DFT results

r2SCAN meta-GGA run on Hf3Rh2CuGaAl2 [Amm2, #38] finished: energy of formation = -0.76 eV/atom
WC run on Ti2TaSi4Ge2 [C2] (remark: doubtful: it includes the strain energy of another functional's geometry) finished: energy of formation = -0.54 eV/atom
HSE06 hybrid DFT run on Nb4SnSe8 [F-43m] (remark: doubtful: it includes the strain energy of another functional's geometry) finished: energy of formation = -0.86 eV/atom
PET-OMat-S (machine-learned potential) run on PbCd2Sn2Te5 [Cm, #8] finished: energy of formation = -0.31 eV/atom
r2SCAN+SOC run on LaRuSi2 [P21/m, #11] (remark: doubtful: it includes the strain energy of another functional's geometry) finished: energy of formation = -0.88 eV/atom
DFT-LDA run on Y2FeGa6 [Fm-3m, #225] (remark: doubtful: it includes the strain energy of another functional's geometry) finished: energy of formation = -0.58 eV/atom
HSE06 hybrid DFT run on Ru9Ir [P-6m2, #187] finished: energy of formation = -0.02 eV/atom
HSE06 hybrid DFT run on Mg6BiSbN [F-43m, #216] finished: energy of formation = -0.39 eV/atom
PET-MAD-S 1.6 (machine-learned potential) run on ScRh4 [I4/m, #87] finished: energy of formation = -0.46 eV/atom
r2SCAN meta-GGA run on InAl4N5 [I-4, #82] finished: energy of formation = -1.28 eV/atom
HSE06 hybrid DFT run on Zr4Ag [I4/mmm, #139] (remark: doubtful: it includes the strain energy of another functional's geometry) finished: energy of formation = 0.00 eV/atom
PET-MAD-S 1.6+D3(BJ) (machine-learned potential) run on TaIrZn2 [F-43m, #216] finished: energy of formation = -0.28 eV/atom
r2SCAN meta-GGA run on TaNbW4Mo2 [P-4m2, #115] finished: energy of formation = -0.10 eV/atom
r2SCAN+D3(BJ) run on Se2PtS6 [C2/m, #12] finished: energy of formation = 0.00 eV/atom
DFT (PBEsol) run on LaYAgZn [F-43m, #216] finished: energy of formation = -0.27 eV/atom
PET-OMat-S (machine-learned potential) run on Sc2V2GeSi [P4mm] finished: energy of formation = -0.63 eV/atom